Computed values

Within vdW-DF-cx, Ca2SbNbTe6 (space group P-3m1) (remark: doubtful: it includes the strain energy of another functional's geometry) is found to have a formation energy of -0.4 eV per atom. trigonal ScGe$_{2}$SbS$_{5}$ (space group P3m1, #156) was studied in rVV10, where its hole mass (harmonic mean over directions) equals 1.302 m_e. Within PET-OMat-S (machine-learned potential), rutile-type SiO$_{2}$ (uniaxial ε_[100] = +3%, ε$_{⊥}$ = 0) is found to have an energy relative to the unstrained cell of 8.708 meV/atom and a uniaxial stress, positive in tension of 10.98 GPa. rhombohedral NiRuGe$_{4}$ (space group R$\bar{3}$m, #166) (uniaxially strained by +1% along [11$\bar{2}$0]) was studied in PET-MAD-S 1.6 (machine-learned potential), where its volume equals 16 Å³ per atom.